Simulation summary

Calculations on a single interstitial Rh atom in a-GeSe (charge state 0, averaged over cells) with DD-PBE0 on r²SCAN geometries (remark: not checked against measurements; a learned potential made the glass; charge or spin leaves the guest in some cells; an electronic state is unsure) yield an effective migration barrier over 10 Å, measured from the lowest site of 1.79 eV.
With DD-PBE0 on r²SCAN geometries, we obtain for an extra Co atom in densified amorphous SiO2 (charge 0, mean over cells) (remark: not checked against measurements; the glass is a bond-switching model; an electronic state is unsure) an effective migration barrier over 10 Å, measured from the lowest site of 2.33 eV.
Calculations on a single interstitial Ag atom in a-Si₂N₂O (charge state +1, averaged over cells) with HSE06 on r²SCAN geometries (remark: not checked against measurements; a learned potential made the glass; the guest binds to a flaw of the glass in some cells) yield an effective migration barrier over 10 Å, measured from the lowest site of 2.44 eV.
Calculations on a single interstitial Al atom in a-GeSe (charge state +2, averaged over cells) with r2SCAN (remark: not checked against measurements; a learned potential made the glass; charge or spin leaves the guest in some cells; a lower path may be missing) yield an effective migration barrier over 10 Å, measured from the lowest site of 1.80 eV.
With PBEsol on r²SCAN geometries, we obtain for an extra Ir atom in organosilicate glass (SiCOH) with one methyl group to three Si (charge 0, mean over cells) (remark: not checked against measurements; the glass is a bond-switching model; a lower path may be missing) an effective migration barrier over 10 Å, measured from the lowest site of 2.25 eV.
With r2SCAN, we obtain for a single interstitial W atom in a-Ta₃N₅ (charge state +6, averaged over cells) (remark: not checked against measurements; a learned potential made the glass; a saddle is unconfirmed; a lower path may be missing; the glass settles at the lowest site, which raises the barrier) an effective migration barrier over 10 Å, measured from the lowest site of 8.31 eV.
With DD-PBE0 on r²SCAN geometries, we obtain for a single interstitial Co atom in a-SnO₂ (charge state +3, averaged over cells) (remark: not checked against measurements; a learned potential made the glass; a lower path may be missing) an effective migration barrier over 10 Å, measured from the lowest site of 2.88 eV.
With HSE06 on r²SCAN geometries, we obtain for a single interstitial Ru atom in a-ZrSiO₄ (charge state 0, averaged over cells) (remark: not checked against measurements; a learned potential made the glass; an electronic state is unsure) an effective migration barrier over 10 Å, measured from the lowest site of 1.97 eV.
Calculations on a single interstitial Fe atom in a-InGaZnO₄ (charge state +3, averaged over cells) with DD-PBE0 on r²SCAN geometries (remark: not checked against measurements; a learned potential made the glass) yield an effective migration barrier over 10 Å, measured from the lowest site of 2.65 eV.
With r2SCAN, we obtain for a single interstitial Cu atom in a-HfO₂ (charge state +1, averaged over cells) (remark: not checked against measurements; a learned potential made the glass; a lower path may be missing) an effective migration barrier over 10 Å, measured from the lowest site of 2.11 eV.
With r2SCAN, we obtain for an interstitial Y in p-OSG (SiCOH), CH3/Si = 2/3 (charge state +1, averaged over cells) (remark: not checked against measurements; the glass is a bond-switching model; a saddle is unconfirmed; a lower path may be missing) an effective migration barrier over 10 Å, measured from the lowest site of 5.09 eV.
With r²SCAN+rVV10 on r²SCAN geometries, we obtain for a single interstitial Co atom in a-MgAl₂O₄ (charge state +1, averaged over cells) (remark: not checked against measurements; a learned potential made the glass) an effective migration barrier over 10 Å, measured from the lowest site of 1.83 eV.